TlPb2PuBr8 (space group P2/m) / r2SCAN+U / mean Bader charge (Tl) 0.71 e / mean Bader charge (Pb) 1.24 e / mean Bader charge (Pu) 1.96 e / mean Bader charge (Br) -0.64 e
Sc$_{7}$Cu$_{2}$Te$_{2}$ (space group #44) / r²SCAN / mean Bader charge (Sc) 1.27 e / mean Bader charge (Cu) -2.71 e / mean Bader charge (Te) -1.72 e
Y2MgPt4Ge3 (space group P-4m2) / r²SCAN / mean Bader charge (Y) 1.83 e / mean Bader charge (Mg) 1.59 e / mean Bader charge (Pt) -1.38 e / mean Bader charge (Ge) 0.09 e
Ti$_{6}$RuRh$_{5}$ (space group #71) / r²SCAN / mean Bader charge (Ti) 1.45 e / mean Bader charge (Ru) -1.41 e / mean Bader charge (Rh) -1.45 e
CrFe$_{4}$Ir (space group #216) / r²SCAN / mean Bader charge (Cr) 0.85 e / mean Bader charge (Fe) 0.08 e / mean Bader charge (Ir) -1.18 e
AgAuZn4 (space group F-43m) / r²SCAN / mean Bader charge (Ag) -0.01 e / mean Bader charge (Au) -0.63 e / mean Bader charge (Zn) 0.16 e
BaNi$_{2}$As$_{4}$ (space group #70) / r²SCAN / mean Bader charge (Ba) 1.39 e / mean Bader charge (Ni) 0.00 e / mean Bader charge (As) -0.35 e
Li$_{4}$ZnBr$_{6}$ (space group #9) / r2SCAN+rVV10 / mean Bader charge (Li) 0.91 e / mean Bader charge (Zn) 1.00 e / mean Bader charge (Br) -0.77 e
Ag$_{3}$Bi$_{3}$ZrSe$_{8}$ (space group #166) / r2SCAN+rVV10 / mean Bader charge (Ag) 0.42 e / mean Bader charge (Bi) 1.13 e / mean Bader charge (Zr) 2.07 e / mean Bader charge (Se) -0.84 e
CaYS$_{2}$ (space group #123) / r²SCAN / mean Bader charge (Ca) 1.44 e / mean Bader charge (Y) 1.80 e / mean Bader charge (S) -1.62 e
BaGaAl$_{3}$ (space group #107) / r²SCAN / mean Bader charge (Ba) 1.15 e / mean Bader charge (Ga) -1.59 e / mean Bader charge (Al) 0.14 e
RbLiO (space group Pnma) / r²SCAN / mean Bader charge (Rb) 0.77 e / mean Bader charge (Li) 0.86 e / mean Bader charge (O) -1.64 e
Aurivillius-phase Bi$_{2}$W$_{2}$O$_{9}$ (space group #60) / r²SCAN / mean Bader charge (Bi) 2.01 e / mean Bader charge (W) 3.14 e / mean Bader charge (O) -1.14 e
Zr$_{2}$Sb (space group #62) / r²SCAN / mean Bader charge (Zr) 0.90 e / mean Bader charge (Sb) -1.81 e
Nb$_{3}$Ru$_{5}$ (space group #65) / r²SCAN / mean Bader charge (Nb) 1.28 e / mean Bader charge (Ru) -0.77 e
TlZnBe3F9 (space group P-6c2) / r²SCAN / mean Bader charge (Tl) 0.93 e / mean Bader charge (Zn) 1.56 e / mean Bader charge (Be) 1.79 e / mean Bader charge (F) -0.87 e
Sr$_{3}$Mg$_{2}$Zn$_{2}$ (space group #57) / r²SCAN / mean Bader charge (Sr) 1.20 e / mean Bader charge (Mg) 0.51 e / mean Bader charge (Zn) -2.30 e
KSr$_{2}$PuO$_{6}$ (space group #14) / r2SCAN+U / mean Bader charge (K) 0.84 e / mean Bader charge (Sr) 1.64 e / mean Bader charge (Pu) 2.72 e / mean Bader charge (O) -1.14 e
LiCuThS3 (space group Cmcm) / r²SCAN / mean Bader charge (Li) 0.93 e / mean Bader charge (Cu) 0.39 e / mean Bader charge (Th) 2.31 e / mean Bader charge (S) -1.21 e
Ca$_{2}$LaMoO$_{6}$ (space group #2) / r2SCAN+U / mean Bader charge (Ca) 1.57 e / mean Bader charge (La) 2.16 e / mean Bader charge (Mo) 2.65 e / mean Bader charge (O) -1.33 e
HfVCr$_{4}$ (space group #216) / r²SCAN / mean Bader charge (Hf) 1.32 e / mean Bader charge (V) 0.77 e / mean Bader charge (Cr) -0.52 e
ε-Cu$_{3}$Sb / r²SCAN / mean Bader charge (Cu) 0.03 e / mean Bader charge (Sb) -0.09 e
La$_{2}$NiGe$_{2}$ (space group #12) / r²SCAN / mean Bader charge (La) 1.42 e / mean Bader charge (Ni) -0.64 e / mean Bader charge (Ge) -1.10 e
C$_{16}$H$_{13}$ClINO (space group #2) / r2SCAN+rVV10 / mean Bader charge (C) 0.10 e / mean Bader charge (H) 0.07 e / mean Bader charge (O) -1.24 e / mean Bader charge (N) -1.29 e / mean Bader charge (I) 0.16 e / mean Bader charge (Cl) -0.23 e